r²SCAN+rVV10 gives a short-circuited ZrB<sub>2</sub>(0001)/Al<sub>0.67</sub>Sc<sub>0.33</sub>N(0001)/ZrB<sub>2</sub>(0001) capacitor with a wurtzite film and Zr-terminated electrodes (8 cation planes thick, ordered alloy with zigzag chains of the rarer cation, AlB2-type ZrB2 strained to fit the film, abrupt single-domain model, planes counted from the interface that the polarization points away from) (remark: not checked against measurements) a density of states at the Fermi level in cation plane 7 of 0.0090 per eV per cation and a density of states at the Fermi level in cation plane 8 of 0.048 per eV per cation. RPA@PBEsol//r²SCAN+rVV10 predicts that the reaction HF(g) → HF(surface, split or whole) on β-Si<sub>3</sub>N<sub>4</sub>(0001) surface with initial F and NH coverages of 6.0 and 6.0 nm⁻², respectively, after uptake of 1.3 HF per nm² (1.50 nm² cell) (remark: not checked against measurements; a rebuilt layer, which a real surface needn't reach) has a mean reaction energy (from zero up to this coverage) of -0.78 eV. r²SCAN+rVV10 predicts that MoCl<sub>5</sub> on fluorinated alpha-Al<sub>2</sub>O<sub>3</sub>(0001) with 15.3 bridge-bonded F per nm² (coverage 0.73 per nm², intact) has a shortest nonbonded distance from adsorbate Cl to surface Al of 3.84 Å and a largest change in Mo-Cl bond length on adsorption of 0.054 Å. DFT-r2SCAN gives Zn substituting for Ti in titanium mononitride in Fm-3m, no. 225 (rich limits set by the pure elements or spontaneous vacancies, ignoring other compounds) (remark: not checked against measurements) a solution energy (Ti-rich, Zn from bulk Zn) of 3.06 eV and a solution energy (N-rich, Zn from bulk Zn) of 0.85 eV.